{"compound": "MnNiO2", "space_group": "Cmmm", "method": "SevenNet-0 (machine-learned potential)", "max. Γ phonon freq. (computed cell) [cm^-1]": 425.5}
{"compound": "InGa3PSb3", "space_group": "Pmm2", "method": "HSE06", "max. Γ phonon freq. (computed cell) [cm^-1]": 330.4}
{"compound": "K2I2BrCl", "space_group": "P1", "method": "HISS", "max. Γ phonon freq. (computed cell) [cm^-1]": 207.9}
{"compound": "ordered Cd0.5Hg0.5S", "space_group": "P3m1", "system": "(1+1) SL", "method": "PBEsol", "max. Γ phonon freq. (computed cell) [cm^-1]": 290.4}
{"compound": "AlS (aluminum monosulfide)", "space_group": "C2/m", "method": "rev-vdW-DF2", "max. Γ phonon freq. (computed cell) [cm^-1]": 494.4}
{"compound": "As3P", "space_group": "P-1", "method": "rVV10", "max. Γ phonon freq. (computed cell) [cm^-1]": 322.9, "enthalpy of mixing ΔH_mix with respect to pure Cmce phosphorus and Cmce arsenic [meV/atom]": 21.95}
{"compound": "Sr3V2O8", "space_group": "R-3m", "method": "PET-MAD-S 1.6 (machine-learned potential)", "max. Γ phonon freq. (computed cell) [cm^-1]": 871.8}
{"compound": "Mo2W2Se7S", "space_group": "Cm", "method": "PET-OMAD-S+D3(BJ) (machine-learned potential)", "max. Γ phonon freq. (computed cell) [cm^-1]": 410.4, "energy relative to the composition-weighted average of MoWSe4 and MoWS4 in their P-6m2 forms [meV/atom]": 5.345}
{"compound": "alpha-iron trifluoride", "method": "HSE06", "remark": "not the ground state", "max. Γ phonon freq. (computed cell) [cm^-1]": 657.5, "maximum site-projected spin moment [μB]": 4.318, "expt.": "ordered moment = 4.45 μB (rhombohedral, for Fe, neutron diffraction)"}
{"compound": "PbSe (lead(II) selenide)", "space_group": "F-43m", "method": "GAM", "max. Γ phonon freq. (computed cell) [cm^-1]": 124.5}
{"compound": "Al3Rh3Ni2PdZn3", "space_group": "Imm2", "method": "MACE-MPA-0 (machine-learned potential)", "max. Γ phonon freq. (computed cell) [cm^-1]": 301.1}
{"compound": "SiGeO4", "space_group": "P1", "method": "r2SCAN", "max. Γ phonon freq. (computed cell) [cm^-1]": 1117, "energy relative to the composition-weighted average of SiO2 and GeO2 in their C2/c forms [meV/atom]": 11.73}
{"compound": "K3RbSn2As4", "space_group": "Cm", "method": "MACE-MPA-0 (machine-learned potential)", "max. Γ phonon freq. (computed cell) [cm^-1]": 210.7}
{"compound": "BeCu2GeTe2Se2", "space_group": "C2", "method": "r2SCAN", "max. Γ phonon freq. (computed cell) [cm^-1]": 455.2, "energy relative to the composition-weighted average of BeCu2GeTe4 and BeCu2GeSe4 in their I-4 forms [meV/atom]": 25.64}
{"compound": "GaP (gallium(III) phosphide)", "space_group": "P42/mnm", "method": "r2SCAN", "max. Γ phonon freq. (computed cell) [cm^-1]": 398.6}
{"compound": "V3C2N", "space_group": "C2/m", "method": "PET-OMAD-S (machine-learned potential)", "max. Γ phonon freq. (computed cell) [cm^-1]": 721.1}
{"compound": "PdPtSb2", "space_group": "P-3m1", "method": "MACE-MPA-0 (machine-learned potential)", "max. Γ phonon freq. (computed cell) [cm^-1]": 173.8}
{"compound": "RbKAu2Se2", "space_group": "Amm2", "method": "PBEsol", "max. Γ phonon freq. (computed cell) [cm^-1]": 235.5}
{"compound": "LaLuSe2F2", "space_group": "Amm2", "method": "SOGGA", "max. Γ phonon freq. (computed cell) [cm^-1]": 436.3}
{"compound": "LiN3 (lithium azide)", "space_group": "C2/m", "method": "PBEsol", "max. Γ phonon freq. (computed cell) [cm^-1]": 2196}
{"compound": "LaYNi2", "space_group": "Pm", "method": "MACE-MPA-0 (machine-learned potential)", "max. Γ phonon freq. (computed cell) [cm^-1]": 154.9, "energy relative to the composition-weighted average of LaNi and YNi in their Cmcm forms [meV/atom]": 10.75}
{"compound": "CaAu2In", "space_group": "I4/mmm", "method": "MACE-MPA-0 (machine-learned potential)", "max. Γ phonon freq. (computed cell) [cm^-1]": 178.1}
{"compound": "Ag3AuTe2", "space_group": "R32", "method": "r2SCAN", "max. Γ phonon freq. (computed cell) [cm^-1]": 186.1}
{"compound": "TaVPt2Al2", "space_group": "P-4m2", "method": "PET-OMat-S (machine-learned potential)", "max. Γ phonon freq. (computed cell) [cm^-1]": 332.5, "energy relative to the composition-weighted average of TaPtAl and VPtAl in their F-43m forms [meV/atom]": 6.814}